When P3Rh4Sr in P4/mmm is calculated with MS-PBEl, the D(E) averaged from about 0.2 eV below to about 0.2 eV above EF is 0.325 states/eV per atom. When Cu2LaNaSb2 in P-3m1 is calculated with optB88-vdW, the D(E) averaged from about 0.2 eV below to about 0.2 eV above EF is 0.128 states/eV per atom. When IrMn5 in Amm2 is calculated with r2SCAN meta-GGA, the D(E) averaged from about 0.2 eV below to about 0.2 eV above EF is 1.130 states/eV per atom. We ran r2SCAN meta-GGA on Co4FeNi2 in R3m and found that its D(E) averaged from about 0.2 eV below to about 0.2 eV above EF is 0.854 states/eV per atom, its spin polarization P close to the Fermi level is -69.80 % and its largest atomic spin magnetic moment is 2.685 μ_B. We ran DFT-LDA on C6Fe2Y in P-31m (remark: doubtful: the cell's symmetry or starting geometry may have kept it from a lower structure) and found that its D(E) averaged from about 0.2 eV below to about 0.2 eV above EF is 0.532 states/eV per atom. We ran DFT (PBEsol) on BiFe2O6Sc in R3 (non-spin-polarized) and found that its D(E) averaged from about 0.2 eV below to about 0.2 eV above EF is 0.937 states/eV per atom and its total energy with respect to the ferromagnetically initialised solution is 290.5 meV per Fe atom. When NbFe2Al in P4/mmm is calculated with MGGAC, the D(E) averaged from about 0.2 eV below to about 0.2 eV above EF is 0.241 states/eV per atom and the mean Fermi velocity ⟨vF⟩ is 2.915 10⁵ m/s. We ran r2SCAN meta-GGA on MoIr3 in P63/mmc (-1.5% biaxial strain in the (0001) plane, other dimensions held) (remark: doubtful: the average over energy may be far from the value at the Fermi level itself, and can even change the other way) and found that its D(E) averaged from about 0.2 eV below to about 0.2 eV above EF is 0.549 states/eV per atom. We ran vdW-DF-C09 on Ag2IrMo2Pt3 in Pmm2 (in the Mo2IrCo2Pt3 lattice) and found that its D(E) averaged from about 0.2 eV below to about 0.2 eV above EF is 0.839 states/eV per atom. When Co4FeSi2 in R-3m is calculated with PBEsol+SOC, the D(E) averaged from about 0.2 eV below to about 0.2 eV above EF is 0.543 states/eV per atom, the largest atomic spin magnetic moment is 2.595 μ_B and the maximum absolute local orbital moment is 0.044 μ_B. When Ti2PSb in P63/mmc is calculated with optB88-vdW, the D(E) averaged from about 0.2 eV below to about 0.2 eV above EF is 0.400 states/eV per atom. We ran r²SCAN+rVV10 on RuSc6Se2 in P-62m and found that its D(E) averaged from about 0.2 eV below to about 0.2 eV above EF is 0.908 states/eV per atom. We ran rVV10 on S6SnTaTi in R3 and found that its D(E) averaged from about 0.2 eV below to about 0.2 eV above EF is 0.223 states/eV per atom, its GH is 22.48 GPa, its Hill-averaged Young's modulus is 55.97 GPa, its elastic stiffness constant C11 is 117.7 GPa, its elastic stiffness constant C12 is 32.61 GPa and its elastic stiffness constant C13 is 10.88 GPa. We ran r2SCAN meta-GGA on AuInNi2 in P4/mmm ((100)-plane biaxial strain: +0.75%) and found that its D(E) averaged from about 0.2 eV below to about 0.2 eV above EF is 0.305 states/eV per atom, its mean Fermi velocity ⟨vF⟩ is 3.954 10⁵ m/s, its strain-induced change in total energy is 0.953 meV/atom and its mean biaxial stress (tension positive) is 1.589 GPa. We ran HSE06 hybrid DFT on HfSi4Ti2W in Pmm2 and found that its D(E) averaged from about 0.2 eV below to about 0.2 eV above EF is 0.350 states/eV per atom, its GH is 80.72 GPa, its Hill-averaged Young's modulus is 207.8 GPa, its Poisson's ratio (Voigt–Reuss–Hill average) is 0.287, its aggregate compressional wave velocity VP is 5.924 km s⁻¹ and its speed of sound (shear waves, polycrystal) is 3.238 km s⁻¹. When Co3Ge3PdSi in Cm ((100)-plane biaxial strain: -2.4%) is calculated with HSE06 hybrid DFT, the D(E) averaged from about 0.2 eV below to about 0.2 eV above EF is 0.259 states/eV per atom, the strain-induced change in total energy is 11.39 meV/atom and the mean biaxial stress (tension positive) is -5.899 GPa.